Calculated properties

Within r²SCAN shifted to the HSE06 gap, Mn₂RhS₄ (space group P4₁22, No. 91) is found to have a calculated energy difference ΔE (absorption onset minus band gap) of 0.12 eV, a direct-transition absorption onset at α = 10 × 10⁴ cm⁻¹ of 1.28 eV, a linear absorption coefficient (direct transitions, 589 nm) of 22 per μm and an ideal solar cell efficiency for a 0.5 μm thick absorber with direct absorption only of 28.7 %.
Rb₃Y₂NpSe₆ (space group C2/m, No. 12) was studied in r²SCAN+rVV10 shifted to the HSE06 gap, where its calculated energy difference ΔE (absorption onset minus band gap) equals 0.15 eV, its direct-transition absorption onset at α = 10 × 10⁴ cm⁻¹ equals 4.06 eV, its linear absorption coefficient (direct transitions, 589 nm) equals 0.00 per μm and its ideal solar cell efficiency for a 0.5 μm thick absorber with direct absorption only equals 15.5 %.
Within r²SCAN+rVV10 shifted to the HSE06 gap, CsNbBr3Cl3 (space group R3m) is found to have a calculated energy difference ΔE (absorption onset minus band gap) of 0.06 eV, a direct-transition absorption onset at α = 10 × 10⁴ cm⁻¹ of 2.70 eV, a linear absorption coefficient (direct transitions, 589 nm) of 0.00 per μm and an ideal solar cell efficiency for a 0.5 μm thick absorber with direct absorption only of 11.5 %.
Within r²SCAN shifted to the HSE06 gap + SOC, CsCaBi (space group P4/nmm) is found to have a calculated energy difference ΔE (absorption onset minus band gap) of 0.21 eV, a direct-transition absorption onset at α = 10 × 10⁴ cm⁻¹ of 2.01 eV, a linear absorption coefficient (direct transitions, 589 nm) of 13 per μm and an ideal solar cell efficiency for a 0.5 μm thick absorber with direct absorption only of 26.6 %.